DFT results

With r²SCAN+rVV10, we obtain for tetragonal (P42/nmc) Hf0.5Zr0.5O2 with Er on 6.25% of the cation sites and compensating vacancies on 1.56% of the O sites (clamped to the polar phase's (111) plane at 0% biaxial strain, in its own lowest orientation, one quasi-random Hf15Zr15Er2O63 cell) an effective CN of Er of 7.7, a mean bond distance of Er to its bonded neighbours of 2.306 Å, an effective CN of Hf of 6.6, a mean bond distance of Hf to its bonded neighbours of 2.136 Å, an effective CN of Zr of 6.8 and a mean bond distance of Zr to its bonded neighbours of 2.159 Å. Calculations on tetragonal (P42/nmc) HfO2 with Er on 18.8% of the cation sites and compensating vacancies on 4.69% of the O sites (stress-free, one quasi-random Hf26Er6O61 cell) with r²SCAN+rVV10 (remark: the tetragonal cell is distorted, and is tetragonal only on average; nearer to cubic than to tetragonal) yield an effective CN of Er of 7.2, a mean bond distance of Er to its bonded neighbours of 2.305 Å, an effective CN of Hf of 6.7, a mean bond distance of Hf to its bonded neighbours of 2.136 Å, an effective CN of O of 3.5 and a mean bond distance of O to its bonded neighbours of 2.157 Å.